First-principles data

r2SCAN+rVV10 gives tetragonal Be4CdTe5 (space group I-4m2, #119) (temperature: 300) a max. principal κL (300 K, BTE, r2SCAN) of 13.74 W/(m·K), an average LTC at room temperature excluding isotope scattering, from r2SCAN Boltzmann transport calculations of 11.95 W/(m·K), a 4-phonon to total scattering rate ratio for heat-carrying modes (phonon BTE, r2SCAN, 300 K) of 10.9 %, a thermal-conductivity-weighted median phonon mean free path at room temperature from r2SCAN BTE calculations of 52.3 nm, a κL along a at room temperature (BTE, r2SCAN) of 13.74 W/(m·K) and a component of the lattice thermal conductivity tensor along b at room temperature (DFT-r2SCAN, BTE) of 13.74 W/(m·K).